First-principles data

With RPBE ΔSCF on r2SCAN+rVV10 geometries, we obtain for an Al atom (bonded to 2 C and Cl, and to N of the surface) of intact adsorbed AlMe2Cl on bare (100) face of TiN (surface coverage 0.86 nm⁻²) (remark: not checked against measurements) an Al 2p3/2 CLS (reference: Al bonded to 2 C and Cl in AlMe2Cl gas, WF of the adsorbate-free surface added) of -3.74 eV. With transition-state theory on rev-vdW-DF2//r2SCAN+rVV10, we obtain for Mo(C6H6)2 adsorbed on a full inhibitor layer of (dimethylamino)trimethylsilane (bound by SiMe3(NMe2) → SiC5H14N* + ½ H2; 2.0 per nm²) on bare Mo(110) surface (1.54 nm² of surface per supercell) (remark: not checked against measurements; a structure isn't fully relaxed; with estimated vibrations) an activation energy of non-dissociative desorption at 250 °C (Arrhenius) of 0.44 eV, a decadic logarithm of the molecular desorption rate constant in s⁻¹ at 150 °C of 11.1, a decadic logarithm of the molecular desorption rate constant in s⁻¹ at 250 °C of 12.2 and a decadic logarithm of the molecular desorption rate constant in s⁻¹ at 350 °C of 12.8. Calculations on vacancy-compensated Sc-doped Pca2₁ HfO2, Sc on 6.25% of cation sites and vacancies on 1.56% of O sites ((001) thin film under 0% epitaxial strain, equal biaxial, one Hf30Sc2O63 SQS supercell, single-domain, Cartesian 1 along the longest lattice vector of the polar cell, 3 along +P with fluorite as the zero of polarization) with r2SCAN+rVV10 (remark: not checked against measurements) yield a piezoelectric modulus e33 of -1.25 C/m2, a piezoelectric modulus e31 of -1.36 C/m2, a piezoelectric modulus e32 of -1.34 C/m2, a piezoelectric modulus e15 of -0.20 C/m2 and a piezoelectric modulus e24 of 0.61 C/m2. With r2SCAN+rVV10, we obtain for Pca2_1 HfO2:(Gd,Sc) with 6.25% Gd and 6.25% Sc on the cation sublattice and 3.12% charge-compensating V_O on the O sublattice (fully relaxed at zero stress, one Hf28Gd2Sc2O62 special quasirandom structure, uniform switching path that exchanges the polar and spacer layers) (remark: not checked against measurements) a polarization reversal barrier of 46.0 meV per formula unit, an E_reversed − E_initial (dopants fixed in place) of 15.5 meV per formula unit and a half the switched polarization along c of 45.2 μC/cm2.